* In4SiGeS2Te4 (Amm2): DFT-PBEsol mean nearest-neighbor distance d_NN(Si) 2.307 Å
* SnSi3Ge2C2 (Pm): DFT-r2SCAN mean nearest-neighbor distance d_NN(Si) 2.123 Å, mean nearest-neighbor distance d_NN(Ge) 2.131 Å
* SnSi4Ge4C (Cm, #8): DFT-r2SCAN mean nearest-neighbor distance d_NN(Si) 2.193 Å, mean nearest-neighbor distance d_NN(Ge) 2.373 Å
* SrIrSiGe2 (Fmm2): DFT-r2SCAN mean nearest-neighbor distance d_NN(Si) 2.316 Å
* CeNiAlSi3 (Cmcm, #63): DFT-r2SCAN mean nearest-neighbor distance d_NN(Si) 2.442 Å
* SrCaSi2N2 (P21/m, #11): DFT-PBEsol mean nearest-neighbor distance d_NN(Si) 1.712 Å